{"compound": "gas-phase reaction CoF(NH2)⁻ → Co(NH2) + F⁻", "method": "ωB97M-V//ωB97X-D3(BJ)", "remark": "not checked against measurements; spin-contaminated", "dissociation energy at 0 K [eV]": 3.45}
{"compound": "the gas-phase dissociation SnF4(py)⁺ (in loosely held pieces) → SnF4⁺ + pyridine", "system": "py: pyridine", "method": "ωB97M-V//ωB97X-D3(BJ)", "remark": "not checked against measurements", "dissociation energy at 0 K [eV]": 5.13}